Calculations on SnTe5 (P2/m) with optPBE-vdW (remark: doubtful: it includes the strain energy of another functional's geometry) yield an E_form of 0.0 eV per atom. Calculations on AgAl2Cu2 (P4/m) with LDA yield an E_form of -0.2 eV per atom. With PBEsol, we obtain for SrGaBi (Pnma) an E_form of -0.6 eV per atom. With PET-MAD-S 1.6 (machine-learned potential), we obtain for Sc3ZnS (Cmcm) an E_form of -1.0 eV per atom. With PET-OMat-S (machine-learned potential), we obtain for Ta2NbTe4 (Pm) an E_form of -0.4 eV per atom. With PET-OMat-S+D3(BJ) (machine-learned potential), we obtain for a 2D slab of YHBrI (R3m) (1 layer) an E_form of -1.6 eV per atom. With rev-vdW-DF2, we obtain for Mo4Se2STe5 (Cm) an E_form of -0.4 eV per atom. With PET-OMat-S (machine-learned potential), we obtain for GaAl5P4As2 (P3m1) an E_form of -0.5 eV per atom. With PBEsol+D3, we obtain for a sheet of GeP (R3m) (1 layer) (remark: doubtful: it includes the strain energy of another functional's geometry) an E_form of 0.1 eV per atom. Calculations on La2PtGa (P2_1/m) with r2SCAN+SOC (remark: doubtful: it includes the strain energy of another functional's geometry) yield an E_form of -0.9 eV per atom. With SevenNet-l3i5 (machine-learned potential), we obtain for MgZn2S2Te (Imm2) an E_form of -0.8 eV per atom. With MACE-MPA-0 (machine-learned potential), we obtain for KAgReBrCl5 (P1) an E_form of -1.0 eV per atom.